Calculated properties

r²SCAN+rVV10 run on a free-standing (11-20) film of 10 cation layers cut from wurtzite (P63mc) AlN, at +2% biaxial strain, bare (remark: not checked against measurements) finished: normalised mid-film polar displacement δ/δ_bulk along the bulk displacement direction = 100 %, abs. IP polar displacement, cations vs. anions, film center = 0.611 Å, magnitude of the out-of-plane cation off-centering relative to the anions at the slab center = 0.000 Å
r2SCAN run on α-quartz SiO2 (space group No. 154), arsenic–boron defect pair (As_Si–B_Si), charge 0, atom: O with 1 As at 1.64 Å and 1 B at 1.71 Å, 1.6 Å from the defect finished: net Bader charge on O in the ground state = -1.17 e, change in O Bader charge relative to the perfect crystal = 0.45 e
r²SCAN+rVV10 on r²SCAN geometries run on Si(100)(2×1) with Cl–Si–Si–Cl dimers after replacement of Cl by F to a coverage of 1.7 × 10¹⁴ atoms/cm², recoil ejection of F from the surface, kick along the outward normal to the F atom, which has 1 F-Si bond to the surface and lies 0.44 Å below the highest atom, 1.18 nm² cell at 0 K (remark: the same calculation in r2SCAN missed its lab check on differences between elements' cohesive energies) finished: frozen-geometry removal energy E_rem of neutral F = 5.80 eV
r²SCAN ΔSCF on HSE06 geometries run on SiO2 on Si(110) (model 2), Si atom (bonded to 4 O at 1.61 to 1.63 Å; 4.4 Å into the amorphous SiO2 from the interface) in a stack (remark: atoms' shifts narrowly missed their lab check; one small model of the interface; the frozen core made Si's shifts 12% too large in test molecules; includes this model's interface dipole) finished: silicon 2p binding energy minus its average over the interior of the Si layer = 4.29 eV
RPBE ΔSCF on r²SCAN+rVV10 geometries run on bare Al(111) surface, surface Al atom (bonded to 8 Al, and to Si of the adsorbate; level with the adsorbate-free surface's top heavy atom) beside the adsorbed product of the step SiMe3* → SiMe2* + Me* (earlier: SiMe3(NMe2) dissociates at its bond to NMe2), coverage 0.91 per nm² (remark: its lab check passed, but had no case like this; the product may have lower forms) finished: Al 2p3/2 binding energy (referenced to the Fermi level, calibrated to one measured line) = 72.68 eV, XPS chemical shift of Al 2p3/2 from the substrate component = 0.03 eV
r²SCAN+rVV10 run on wurtzite GaN with Y on 8.33% of the cation sites, (0001) film at +1% biaxial strain, one quasi-random Ga44Y4N48 cell finished: average effective coordination number of Ga = 4.0, mean bond length of gallium atoms = 1.961 Å, average effective coordination number of Y = 4.0, mean bond length of yttrium atoms = 2.212 Å, average effective coordination number of N = 3.9, mean bond length of nitrogen atoms = 1.970 Å
rev-vdW-DF2 run on loss of one Br atom from adsorbed WHBr to the W(110) surface, leaving WH* and Br* (remark: this method missed its lab check) finished: activation barrier relative to the adsorbed reactant = 0.43 eV
r²SCAN-D4/SMD//B3LYP-D4 with 12 explicit outer waters run on aqueous half-reaction [Fe(CN)(H2O)5]²⁺ + e⁻ ⇌ [Fe(CN)(H2O)5]⁺, ligand, in any protonation state: cyanide (remark: the method's mean absolute error on like measurements is 0.30 V; a structure keeps a stray imaginary mode) finished: standard potential E° vs. SHE = 0.38 V
ωB97X-D3(BJ) run on gas-phase protolysis Pt(MeCp)(CH3)3 + HCl → Pt(CH3)3Cl + MeCpH, MeCpH: 1-methylcyclopentadiene finished: Pt-Cl bond length in the first product (bond formed by the reaction) = 2.33 Å, Mayer bond index for the Pt-Cl bond formed in the first product = 0.75, Hirshfeld charge of Pt in the first product = 0.52 e, length of the newly formed H–C bond in the second product = 1.11 Å, BO_Mayer(H–C) of the new bond in product 2 = 0.92
HSE06 on r²SCAN geometries run on amorphous InGaZnO4 (a-InGaZnO4), O atom (bonded to 1 In, 2 Ga and 1 Zn; 3.86 Å from the defect) at an O vacancy (charge +2; the missing O was bonded to 1 In, 1 Ga and 1 Zn; nearest metals Ga at 2.1 Å, Zn at 2.1 Å, In at 2.5 Å, Ga at 3.0 Å and Zn at 3.4 Å) (remark: such values missed their lab check; a learned potential made the glass; the sign means little, as η is near 1) finished: NQCC C_Q for ¹⁷O = -2.70 MHz
a mean-field microkinetic model on r²SCAN+rVV10//rev-vdW-DF2 (worse than guessing on published processes) run on thermal ALD, film: WSi2, starting surface: tetragonal WSi2(112), Si-terminated, pulse sequence: WCl5, SiHCl3, H2, doses: 10 Pa for 2 s then 100 Pa for 10 s then 100 Pa for 10 s, with 5 s purges (remark: this model missed its lab check; some by-products' volatility is assumed; saturation is unsure, as dense layers rebuild the surface; no growth of WSi2, with solid WCl2 favoured; that may be false, as this functional puts deposition too far uphill; not yet steady) finished: net Si deposition per ALD cycle at 100 °C = -0.019 atoms/nm², net W deposition per ALD cycle at 100 °C = 0.00 atoms/nm²
PBEsol on r²SCAN+rVV10 geometries run on shorted SrRuO3(001)/PbTiO3(001)/SrRuO3(001) MFM stack (tetragonal P4mm ferroelectric, SrO electrode termination), 13 cation planes thick, ending in TiO2, cubic perovskite SrRuO3 strained to fit the film, abrupt single-domain model, polarity named as it started (remark: not checked against measurements; the film lost most of its polarization as it relaxed; sensitive to spin; a band edge may be pinned at the Fermi level) finished: out-of-plane electric field E_film (negative if opposed to the polarization P) = -2.0 MV/cm
r²SCAN+rVV10//rev-vdW-DF2 run on adsorbed CCC on the Ru/Si-terminated (110) surface of CsCl-type RuSi (remark: the same calculation in rev-vdW-DF2 missed its lab check) finished: formation energy w.r.t. CH4(g) + H2(g) = 6.76 eV
DD-r²SCAN run on β-Si3N4, silicon-site hafnium (Hf_Si), in its lowest form at each charge (remark: not checked against measurements) finished: relaxation volume (charge state -1, electron reservoir at the VBM) = 13.6 Å³, relaxation volume in charge state -1 with the Fermi level at the conduction band minimum = 11.4 Å³
r2SCAN run on amorphous gallium zinc oxide with an atomic Ga:Zn ratio of 1:1, Zn atom (bonded to 4 O at 1.93 to 2.21 Å), defect-free, quenched sample 1 (remark: such values missed their lab check; a learned potential made the glass; the sign means little, as η is near 1) finished: electric quadrupole interaction constant C_Q(⁶⁷Zn) = 29.1 MHz, asymmetry parameter η of the electric field gradient tensor = 0.90
harmonic transition-state theory on optB88-vdW//rev-vdW-DF2 run on C–C scission C2(a) → 2 C(a) on the Ru(10-11) slab (remark: the same calculation in rev-vdW-DF2 missed its lab check on barriers) finished: log10 of the forward rate constant in s⁻¹ at 200 °C = 6.3, log10 of the forward rate constant in s⁻¹ at 300 °C = 7.5, log10 of the forward rate constant in s⁻¹ at 400 °C = 8.3, log10 of the reverse rate coefficient in s⁻¹ per surface site at 300 °C, for unit coverages of the reacting species = -5.4
LDA on r²SCAN+rVV10 geometries run on M-phase (P21/c) ZrO2 (010) film with 6 layers of metal ions and vacuum on both sides, at -1.5% biaxial strain, bare (remark: not checked against measurements) finished: surface formation energy (mean of both faces, relative to the equally strained crystal) = 1.55 J m⁻², formation energy from unstrained monoclinic (P21/c) bulk = 414.6 meV per cation, bulk energy change from the unstrained monoclinic (P21/c) phase to the parent crystal at the slab's strain = -3.7 meV per cation, absolute vacuum-level difference between the two surfaces = 0.00 eV
binary-encounter-Bethe (BEB) theory on Hartree-Fock orbitals with an ωB97M-V threshold run on gaseous AsF, name: arsenic monofluoride (remark: not checked against measurements) finished: peak total electron-impact ionisation cross-section = 4.58 Å², electron energy at the ionization cross section maximum = 73 eV
PBEsol run on Al adatom on Al/V-terminated D022 Al3V(112), ideal cut (remark: not checked against measurements; uses lower magnetic states in which it wasn't relaxed; this ideal face wouldn't be stable in equilibrium) finished: effective formation energy, measured from the perfectly stoichiometric bulk crystal at 300 °C = 0.67 eV
transition-state theory on r²SCAN+rVV10 run on non-crystalline HfO2, one Ne atom (remark: not checked against measurements; a learned potential made the glass; uncertain by an order of magnitude or more; a real film may be far more permeable; in some cells the gas only turns or shifts at the saddle, or a lower path may be missing) finished: log₁₀[P/(mol m⁻¹ s⁻¹ Pa⁻¹)] for the dilute gas at 25 °C, 5-cell median = -63.4, log₁₀[P/(mol m⁻¹ s⁻¹ Pa⁻¹)] for the dilute gas at 200 °C, 5-cell median = -45.2, log₁₀[P/(mol m⁻¹ s⁻¹ Pa⁻¹)] for the dilute gas at 400 °C, 5-cell median = -36.0
r²SCAN+rVV10 run on interstitial N at the coincidence interface of NiAl(110) with two sheets of graphene, most stable interstitial site, one solute atom per 1.04 nm², matched at 9:20 surface cells, rotated by 30°, graphene strained by 0.8% and -1.2% (remark: not checked against measurements; an idealized interface, with no sites tried inside the graphene) finished: energy change on segregation from an interstitial site in bulk NiAl (negative if energetically favourable) = -1.82 eV
scalar-relativistic r²SCAN run on single gas-phase pair of neutral Mn and Ru atoms, lowest electronic state found, relative to the separate atoms (remark: not checked against measurements) finished: interaction potential at an internuclear distance of 0.6 Å = 985.7 eV, interaction potential at an internuclear distance of 0.7 Å = 532.5 eV, interaction potential at an internuclear distance of 0.8 Å = 296.7 eV, interaction potential at an internuclear distance of 0.9 Å = 171.4 eV, interaction potential at an internuclear distance of 1 Å = 100.5 eV, interaction potential at an internuclear distance of 1.1 Å = 58.65 eV
r2SCAN run on N-doped diamond (Fd-3m) with [N] = 2.8×10²¹ cm⁻³ (1.56 at.% on C sites), periodic array of neutral dopants, at the undoped r2SCAN lattice, site symmetry 3m finished: ⟨Δa/a⟩ expected on full cell relaxation = 0.149 %, dopant lattice expansion coefficient β = (Δa/a)/N = 0.54 Å³
HSE06 run on zinc-blende AlP (space group F-43m), Ti on Al's site, charge +1 finished: radial distance R of the 4 nearest P atoms from Ti = 2.39 Å, spring constant along the Ti–P axis for each of the 4 nearest P atoms = 8.1 eV/Å²